Calculated properties

Zn5InTe6 in R3m, temperature: 640 by PET-MAD, by classical dynamics => average linear CTE (300–640 K, MD with a universal MLIP) 13.3 ppm/°C